Simulation summary

| Crystal | Case | Method | Remark | Reaction energy per molecule relative to the uncoated surface and gas-phase molecules (negative = favorable) [eV] | Substrate work function before coating [eV] |
|---|---|---|---|---|---|
| bare Cu(100) | ordered monolayer of the sulfonic acid C12H26O3S (R-SO3H → RSO3* + ½ H2, R = dodecyl), 3.94 molecules per nm², 1 per cell | r²SCAN+rVV10 on rev-vdW-DF2 geometries | not checked against measurements | -2.61 | 4.66 |